Crystal & Space group & System & Method & Remark & Result & experiment \\
\hline
SiGeN2O & Cc & - & SevenNet-0+D3(BJ) (machine-learned potential) & - & energy of mixing from Ge2N2O and Si2N2O in the Cmc21 structure 0.919 meV/atom & - \\
palladium telluride PdTe2 & Pa-3 & - & DFT-PBEsol & - & formation energy -0.3 eV per atom & PdTe2 (P-3m1): formation enthalpy -75.75 kJ/mol (298.15 K, solution calorimetry) \\
ordered InP0.6Sb0.4 & Cm & neutral P vacancy (site 3 of 3), relative to the pure elements, supercell of 30 atoms & PW91 & doubtful: it includes the strain energy of another functional's geometry & formation energy 1.9 eV & - \\
(001)-oriented Ruddlesden-Popper Ba2SnO4 surface & I4/mmm & 13.3 Å thick film & MACE-MPA-0 (machine-learned potential) & - & surface energy 0.5 J/m² & - \\
FeCoPtNi & Pmmm & - & SevenNet-0 (machine-learned potential) & - & bulk modulus 110 GPa & - \\
cubic GaAs & - & neutral As vacancy, supercell of 32 atoms, under gallium-rich conditions & MACE-MPA-0 (machine-learned potential) & - & formation energy 1.9 eV & - \\
stannite-type Cu2CdSnS4 & - & P on the S site, 1-in-16 replacement & r²SCAN+SOC & doubtful: it includes the strain energy of another functional's geometry & substitution energy 1.3 eV & - \\
ScYO3 & C2/m & - & DFT-PBEsol & - & formation energy -3.6 eV per atom & - \\
GeSi4 & C2/m & (001) surface, 8.3 Å film, hydrogen-capped & DFT (LDA) & doubtful: it includes the strain energy of another functional's geometry & surface energy relative to the bulk and H2 molecules 0.224 J/m² & - \\
wurtzite CdSe & P63mc & - & DFT (LDA) & - & theoretical widest gap near the Fermi level 0.291 eV; theoretical gap between filled and empty levels 0.291 eV & band gap 1.75 eV (wurtzite, 300 K) \\
aluminum gallium carbide Al5Ga7C3 & P1 & - & DFT-PBE & - & mean distance from Al to its nearest neighbour 2.284 Å & - \\
bismuth ruthenium oxide BiRuO3 & R3c & (11-20)-oriented surface, 8.7 Å thick film & DFT-PBE & - & mean distance to the nearest neighbour 2.057 Å; distance between the film's outermost nuclei 7.679 Å; shortest distance between two atoms 1.913 Å & - \\
HfZrSe4 & R-3m & (11-20) surface, 10.0 Å film & DFT-PBE & - & mean distance to the nearest neighbour 2.634 Å; distance between the film's outermost nuclei 9.985 Å; shortest distance between two atoms 2.630 Å & - \\
ordered Al0.25In0.75P & P-43m & neutral interstitial Li atom, relative to the pure elements, supercell of 32 atoms & MACE-MPA-0 (machine-learned potential) & - & formation energy -0.4 eV & - \\
A15 Ta3Sn & - & Ti on the Ta site, 1-in-24 replacement & MACE-MPA-0 (machine-learned potential) & - & substitution energy -0.4 eV & - \\
Ta-Co-Ag compound TaCo2Ag & P4/mmm & vanadium on the Ta site, x_V = 25% & DFT-PBEsol & - & density of states within about 0.4 eV of the Fermi level 0.648 states/eV per atom & - \\
(11-20)-oriented CuPt-ordered In0.5Ga0.5Sb surface & - & 8.9 Å thick film & DFT (LDA) & - & surface energy 0.5 J/m² & - \\
titanium silicide TiSi & Cmmm & (010)-oriented surface, 10.3 Å thick film & SCAN & - & work function 3.7 eV & - \\
MnP-type PdSi & Pnma & (100) surface, 11.2 Å film & DFT-PBE & - & surface energy 1.5 J/m² & - \\
(010)-oriented ordered NbAs0.5P0.5 surface & Imm2 & 3.4 Å thick film & DFT (LDA) & doubtful: it includes the strain energy of another functional's geometry & surface energy 2.2 J/m² & - \\
In-Bi compound InBi & P4/nmm & (100)-oriented surface, 14.9 Å thick film & MS2 & doubtful: it includes the strain energy of another functional's geometry & surface energy 0.6 J/m² & - \\
Co8Si2VGe & Pm & - & PET-OMat-S (machine-learned potential) & - & shear modulus (Hill average) 96.03 GPa; Young's modulus (Hill average) 249.7 GPa; highest zone-centre vibration of the computed cell 392.5 cm⁻¹; energy of mixing from Co4SiGe and Co4SiV in the Pmc21 structure 0.300 meV/atom; Poisson's ratio (Hill average) 0.300; longitudinal speed of sound in a polycrystal 6.406 km/s & - \\
ordered ZnS0.6Se0.4 & C2 & - & HSE06@PBE & - & theoretical band gap 2.9 eV & - \\
GeSiCSn & P3m1 & (11-20) surface, 5.6 Å film & DFT-PBE & - & surface energy 0.9 J/m² & - \\
BaSrHfTiO6 & I-4 & - & SevenNet-0 (machine-learned potential) & - & highest zone-centre vibration of the computed cell 784.3 cm⁻¹ & - \\
2H-LaBr2 & P63/mmc & 2D slab, 1L & r²SCAN+D3(BJ) & - & density of states within about 0.2 eV of the Fermi level 1.465 states/eV per atom & - \\
ordered Al0.5In1.5S3 & R3 & - & DFT-PBEsol & - & hole mass (harmonic mean over directions) 0.670 m_e; shear modulus (Hill average) 30.47 GPa; Young's modulus (Hill average) 81.60 GPa; highest zone-centre vibration of the computed cell 352.9 cm⁻¹; energy of mixing from Al2S3 and In2S3 in the R-3c structure 11.78 meV/atom; Poisson's ratio (Hill average) 0.339 & - \\
(001)-oriented BiPO4 surface & Cmcm & 14.4 Å thick film & DFT (LDA) & doubtful: it includes the strain energy of another functional's geometry & surface energy 0.5 J/m² & - \\
ordered Sn0.0625Ge0.5625Si0.375 & P3m1 & neutral Ge vacancy (site 8 of 9), relative to the pure elements, supercell of 48 atoms & DFT-PBE & doubtful & formation energy 2.8 eV & - \\
lanthanum palladium arsenide LaPd2As2 & Fmmm & - & LAK & - & density of states within about 0.4 eV of the Fermi level 0.306 states/eV per atom & - \\
BP & - & neutral P vacancy in a sheet, 32-atom cell, P-rich & DFT (LDA) & doubtful: it includes the strain energy of another functional's geometry & formation energy 6.6 eV & - \\
(0001)-oriented GdH3O3 surface & P63/m & 9.1 Å thick film & DFT-PBE & - & electron affinity 1.9 eV & - \\